Computed values

formula; space group; system; method; remark; workfunction [eV]; observed
FePt5Zn4(1 1 0) slab; P4/mmm; 4.0 Å thick film; HSE06; -; 4.8; -
CoS2Cl2(0 0 1) slab; C2/m; 13.9 Å thick film; r2SCAN+rVV10; doubtful: a missing or small moment may come from starting with too little spin, or none; 6.0; -
Mg4Zn3(10-11) slab; P63/m; 7.7 Å thick film; MVS; -; 3.3; -
Ni3In4(1 1 0) slab; C2/m; 3.9 Å thick film; r2SCAN+rVV10; -; 3.9; -
orthorhombic PtSi(0 0 1) slab; Pnma; 11.8 Å thick film; GGA-PBEsol; -; 4.8; PtSi (Pnma): work function 5.4 eV (approximate mid-value of reported values)
CoPt2Cu(1 0 0) slab; I4/mmm; 7.6 Å thick film; r²SCAN; -; 5.1; -
AuSn3Sb(0 0 1) slab; P21/c; 11.9 Å thick film; HSE06; -; 4.2; -
U2W(1 0 0) slab; I4/mmm; 6.8 Å thick film; GGA-PBEsol; -; 3.6; -
Nb2W2Mo3; C2/m; (100) surface, 5.0 Å film; HSE06; -; 4.0; -
Y4CS3(1 0 0) slab; I4/mmm; 13.4 Å thick film; r²SCAN; -; 2.3; -
YAuCuIn; -; (110) film, around 10 Å in thickness; GGA-PBEsol; -; 3.8; -
Nb2Ni(1 0 0) slab; I4/mcm; 12.3 Å thick film; OFR2; -; 3.6; -
VGaO2; R-3m; (11-20) surface, 8.3 Å film; rMS-RPBEl; -; 3.6; -
FePd2Zn; -; (110) film, about 8 Å thick, with Ag for the outermost Zn; GGA-PBEsol; -; 4.8; -
GaAlP2(0001) slab; R-3m; 12.9 Å thick film; HSE03; -; 4.5; -
ZrRuPdGa(1 0 0) slab; I-4m2; 4.2 Å thick film; HSEsol; -; 4.0; -